DFT results

Task: estimate the scalar-relativistic MP2 result for an isolated pair of neutral Zr and Ta atoms (lowest electronic state found, head-on collision, by centre-of-mass energy) (remark: not checked against measurements; lacks spin-orbit coupling, which matters here; far from CCSD(T), as second order isn't enough).
Answer: minimum interatomic separation R_min in a collision at 1 eV 1.692 angstrom, minimum interatomic separation R_min in a collision at 3 eV 1.647 angstrom, minimum interatomic separation R_min in a collision at 10 eV 1.539 angstrom and minimum interatomic separation R_min in a collision at 30 eV 1.381 angstrom

Q: What does scalar-relativistic CCSD(T) give for an isolated pair of neutral Br and Hf atoms (lowest electronic state found, head-on collision, by centre-of-mass energy) (remark: not checked against measurements)?
A: The minimum interatomic separation R_min in a collision at 300 eV is 0.914 angstrom and the minimum interatomic separation R_min in a collision at 1000 eV is 0.675 angstrom.

Task: estimate the scalar-relativistic MP2 result for a free pair of neutral carbon and nickel atoms (lowest state identified, atoms colliding head-on, vs. initial relative kinetic energy) (remark: not checked against measurements; far from CCSD(T), as second order isn't enough).
Answer: minimum interatomic separation R_min in a collision at 1 eV 1.148 angstrom, minimum interatomic separation R_min in a collision at 3 eV 1.115 angstrom and minimum interatomic separation R_min in a collision at 10 eV 1.027 angstrom

Task: estimate the scalar-relativistic CCSD(T) result for a free pair of neutral carbon and barium atoms (lowest state identified, atoms colliding head-on, vs. initial relative kinetic energy) (remark: not checked against measurements).
Answer: minimum interatomic separation R_min in a collision at 1 eV 1.652 angstrom, minimum interatomic separation R_min in a collision at 3 eV 1.547 angstrom, minimum interatomic separation R_min in a collision at 10 eV 1.364 angstrom, minimum interatomic separation R_min in a collision at 30 eV 1.156 angstrom, minimum interatomic separation R_min in a collision at 100 eV 0.904 angstrom and minimum interatomic separation R_min in a collision at 300 eV 0.660 angstrom

Task: estimate the scalar-relativistic CCSD(T) result for a free pair of neutral ruthenium and mercury atoms (lowest state identified, atoms colliding head-on, vs. initial relative kinetic energy) (remark: not checked against measurements).
Answer: minimum interatomic separation R_min in a collision at 1 eV 2.252 angstrom, minimum interatomic separation R_min in a collision at 3 eV 2.056 angstrom, minimum interatomic separation R_min in a collision at 10 eV 1.799 angstrom, minimum interatomic separation R_min in a collision at 30 eV 1.535 angstrom and minimum interatomic separation R_min in a collision at 100 eV 1.239 angstrom

Task: estimate the scalar-relativistic CCSD(T) result for a free pair of neutral sodium and zirconium atoms (lowest state identified, atoms colliding head-on, vs. initial relative kinetic energy) (remark: not checked against measurements).
Answer: minimum interatomic separation R_min in a collision at 10 eV 1.566 angstrom, minimum interatomic separation R_min in a collision at 30 eV 1.277 angstrom, minimum interatomic separation R_min in a collision at 100 eV 0.949 angstrom, minimum interatomic separation R_min in a collision at 300 eV 0.699 angstrom, minimum interatomic separation R_min in a collision at 1000 eV 0.484 angstrom and minimum interatomic separation R_min in a collision at 3000 eV 0.3156 angstrom

Task: estimate the scalar-relativistic ωB97M-V result for a free pair of neutral calcium and bismuth atoms (lowest state identified, atoms colliding head-on, vs. initial relative kinetic energy) (remark: not checked against measurements; lacks spin-orbit coupling, which matters here).
Answer: minimum interatomic separation R_min in a collision at 1 eV 2.322 angstrom, minimum interatomic separation R_min in a collision at 3 eV 2.122 angstrom, minimum interatomic separation R_min in a collision at 10 eV 1.820 angstrom, minimum interatomic separation R_min in a collision at 30 eV 1.519 angstrom and minimum interatomic separation R_min in a collision at 100 eV 1.190 angstrom

Q: What does scalar-relativistic PBE0 give for an isolated pair of neutral Kr and Os atoms (lowest electronic state found, head-on collision, by centre-of-mass energy) (remark: not checked against measurements; lacks spin-orbit coupling, which matters here)?
A: The minimum interatomic separation R_min in a collision at 1 eV is 2.354 angstrom, the minimum interatomic separation R_min in a collision at 3 eV is 2.024 angstrom, the minimum interatomic separation R_min in a collision at 10 eV is 1.725 angstrom, the minimum interatomic separation R_min in a collision at 30 eV is 1.461 angstrom and the minimum interatomic separation R_min in a collision at 100 eV is 1.180 angstrom.